## AsSeBr (P63mc)
r2SCAN+D3(BJ) results
lowest optical phonon at the zone centre (negative if imaginary): 22.13 cm⁻¹

## V10AgAu (C2/m, #12)
MACE-MPA-0 (machine-learned potential) results
lowest optical phonon at the zone centre (negative if imaginary): 36.66 cm⁻¹

## ordered Mg0.5Cd0.5O (R3m, #160), at 8 gigapascals
DFT (LDA) results
lowest optical phonon at the zone centre (negative if imaginary): 63.42 cm⁻¹

## Cu2NbAs2 (P-3m1, #164)
MACE-MPA-0 (machine-learned potential) results
lowest optical phonon at the zone centre (negative if imaginary): 71.44 cm⁻¹

## AuRhO2 (P63/mmc)
HSE12s results
lowest optical phonon at the zone centre (negative if imaginary): 49.79 cm⁻¹

## SnGe2N4 (Imma, #74)
PET-OMat-S (machine-learned potential) results
lowest optical phonon at the zone centre (negative if imaginary): 104.8 cm⁻¹
mean lattice thermal conductivity at 300 K: 20.96 W/(m K)
mean lattice thermal conductivity at 300 K with a single isotope of each element: 21.91 W/(m K)

## Ta4AlW5 (P4/mmm, #123), +1% (001) biaxial strain
DFT (r2SCAN) results
lowest optical phonon at the zone centre (negative if imaginary): 45.81 cm⁻¹

## SrPd (R-3m, #166), keeping the SrCu lattice
hybrid DFT (HSE06) results
lowest optical phonon at the zone centre (negative if imaginary): 72.22 cm⁻¹

## Na3H2At (I4/mmm), +1% biaxial strain in the (001) plane
DFT-PBEsol results
lowest optical phonon at the zone centre (negative if imaginary): 62.00 cm⁻¹
mean electronic relative permittivity: 3.834
long-wavelength refractive index (mean over directions): 1.958
birefringence (extraordinary less ordinary index): 0.018

## CdAs2 (I4122), -2% biaxial strain in the (001) plane
DFT-PBEsol results
lowest optical phonon at the zone centre (negative if imaginary): 48.19 cm⁻¹

## WRu3Al2 (P4/mmm)
optB88-vdW results
lowest optical phonon at the zone centre (negative if imaginary): 101.2 cm⁻¹

## AuBO2 (C2/m, #12), keeping the AgBO2 lattice
MACE-MPA-0 (machine-learned potential) results
lowest optical phonon at the zone centre (negative if imaginary): 67.54 cm⁻¹

## MgY3O (Pm-3m, #221)
DFT (LDA) results
lowest optical phonon at the zone centre (negative if imaginary): 131.1 cm⁻¹

## A15 W, uniaxial strain ∥ [110]: +1%
MACE-MPA-0 (machine-learned potential) results
lowest optical phonon at the zone centre (negative if imaginary): 70.39 cm⁻¹

## Ba2ScAuO6 (Fm-3m)
DFT-PBEsol results
lowest optical phonon at the zone centre (negative if imaginary): 102.0 cm⁻¹
mean electronic relative permittivity: 6.462
mean lattice thermal conductivity at 300 K: 5.791 W/(m K)
mean lattice thermal conductivity at 300 K with a single isotope of each element: 5.808 W/(m K)
long-wavelength refractive index (mean over directions): 2.542
birefringence (extraordinary less ordinary index): 0.000

## MgScPt (I4mm, #107), keeping the MgScNi lattice
hybrid DFT (HSE06) results
lowest optical phonon at the zone centre (negative if imaginary): 175.3 cm⁻¹